{"formula": "gaseous SnF3I", "case": "name: trifluoroiodotin", "xc": "G0W0@ωB97X-D3(BJ)//ωB97X-D3(BJ)", "remark": "not checked against measurements", "vertical ionization energy from occupied level 8 (counted from the HOMO, degenerate levels as one) [eV]": 23.0, "vertical ionization energy from occupied level 9 (counted from the HOMO, degenerate levels as one) [eV]": 36.3}
{"formula": "gaseous SbH2(NEt2)", "case": "name: (diethylamido)dihydridoantimony", "xc": "G0W0@ωB97X-D3(BJ)//ωB97X-D3(BJ)", "remark": "not checked against measurements", "vertical ionization energy from occupied level 8 (counted from the HOMO, degenerate levels as one) [eV]": 13.6, "vertical ionization energy from occupied level 9 (counted from the HOMO, degenerate levels as one) [eV]": 14.4, "vertical ionization energy from occupied level 10 (counted from the HOMO, degenerate levels as one) [eV]": 15.5, "vertical ionization energy from occupied level 11 (counted from the HOMO, degenerate levels as one) [eV]": 16.0, "vertical ionization energy from occupied level 12 (counted from the HOMO, degenerate levels as one) [eV]": 17.7, "vertical ionization energy from occupied level 13 (counted from the HOMO, degenerate levels as one) [eV]": 19.6}
{"formula": "gaseous SnH3(NHtBu)", "case": "name: (tert-butylamido)trihydridotin", "xc": "G0W0@ωB97X-D3(BJ)//ωB97X-D3(BJ)", "remark": "not checked against measurements", "vertical ionization energy from occupied level 8 (counted from the HOMO, degenerate levels as one) [eV]": 14.0, "vertical ionization energy from occupied level 9 (counted from the HOMO, degenerate levels as one) [eV]": 15.2, "vertical ionization energy from occupied level 10 (counted from the HOMO, degenerate levels as one) [eV]": 15.9, "vertical ionization energy from occupied level 11 (counted from the HOMO, degenerate levels as one) [eV]": 17.0, "vertical ionization energy from occupied level 12 (counted from the HOMO, degenerate levels as one) [eV]": 18.4, "vertical ionization energy from occupied level 13 (counted from the HOMO, degenerate levels as one) [eV]": 22.4}
{"formula": "gaseous InMe(PH3)", "case": "name: methyl(phosphine)indium", "xc": "G0W0@ωB97X-D3(BJ)//ωB97X-D3(BJ)", "remark": "not checked against measurements", "vertical ionization energy from occupied level 8 (counted from the HOMO, degenerate levels as one) [eV]": 23.5}
{"formula": "gaseous InMe(NH2)2", "case": "name: diamido(methyl)indium", "xc": "G0W0@ωB97X-D3(BJ)//ωB97X-D3(BJ)", "remark": "not checked against measurements", "vertical ionization energy from occupied level 8 (counted from the HOMO, degenerate levels as one) [eV]": 21.8, "vertical ionization energy from occupied level 9 (counted from the HOMO, degenerate levels as one) [eV]": 23.5, "vertical ionization energy from occupied level 10 (counted from the HOMO, degenerate levels as one) [eV]": 24.0, "vertical ionization energy from occupied level 11 (counted from the HOMO, degenerate levels as one) [eV]": 24.1, "vertical ionization energy from occupied level 12 (counted from the HOMO, degenerate levels as one) [eV]": 25.8}
{"formula": "gaseous SiH2FBr", "case": "name: bromofluorosilane", "xc": "G0W0@ωB97X-D3(BJ)//ωB97X-D3(BJ)", "remark": "not checked against measurements", "vertical ionization energy from occupied level 8 (counted from the HOMO, degenerate levels as one) [eV]": 24.7, "vertical ionization energy from occupied level 9 (counted from the HOMO, degenerate levels as one) [eV]": 37.7}
{"formula": "gaseous SnFBr3", "case": "name: tribromofluorotin", "xc": "G0W0@ωB97X-D3(BJ)//ωB97X-D3(BJ)", "remark": "not checked against measurements", "vertical ionization energy from occupied level 8 (counted from the HOMO, degenerate levels as one) [eV]": 24.7, "vertical ionization energy from occupied level 9 (counted from the HOMO, degenerate levels as one) [eV]": 25.3, "vertical ionization energy from occupied level 10 (counted from the HOMO, degenerate levels as one) [eV]": 35.8}
{"formula": "gaseous SnMe2F2", "case": "name: difluorodimethyltin", "xc": "G0W0@ωB97X-D3(BJ)//ωB97X-D3(BJ)", "remark": "not checked against measurements", "vertical ionization energy from occupied level 8 (counted from the HOMO, degenerate levels as one) [eV]": 17.1, "vertical ionization energy from occupied level 9 (counted from the HOMO, degenerate levels as one) [eV]": 23.3, "vertical ionization energy from occupied level 10 (counted from the HOMO, degenerate levels as one) [eV]": 35.0}
{"formula": "gaseous Al(Me-amd)", "case": "name: (N,N'-dimethylacetamidinato)aluminium", "xc": "G0W0@ωB97X-D3(BJ)//ωB97X-D3(BJ)", "remark": "not checked against measurements", "vertical ionization energy from occupied level 8 (counted from the HOMO, degenerate levels as one) [eV]": 14.7, "vertical ionization energy from occupied level 9 (counted from the HOMO, degenerate levels as one) [eV]": 15.0, "vertical ionization energy from occupied level 10 (counted from the HOMO, degenerate levels as one) [eV]": 15.9, "vertical ionization energy from occupied level 11 (counted from the HOMO, degenerate levels as one) [eV]": 16.6, "vertical ionization energy from occupied level 12 (counted from the HOMO, degenerate levels as one) [eV]": 16.7, "vertical ionization energy from occupied level 13 (counted from the HOMO, degenerate levels as one) [eV]": 17.7}
{"formula": "gaseous InCl2(OMe)", "case": "name: dichloro(methoxo)indium", "xc": "G0W0@ωB97X-D3(BJ)//ωB97X-D3(BJ)", "remark": "not checked against measurements", "vertical ionization energy from occupied level 8 (counted from the HOMO, degenerate levels as one) [eV]": 15.2, "vertical ionization energy from occupied level 9 (counted from the HOMO, degenerate levels as one) [eV]": 15.6, "vertical ionization energy from occupied level 10 (counted from the HOMO, degenerate levels as one) [eV]": 16.3, "vertical ionization energy from occupied level 11 (counted from the HOMO, degenerate levels as one) [eV]": 22.1, "vertical ionization energy from occupied level 12 (counted from the HOMO, degenerate levels as one) [eV]": 24.5, "vertical ionization energy from occupied level 13 (counted from the HOMO, degenerate levels as one) [eV]": 26.1}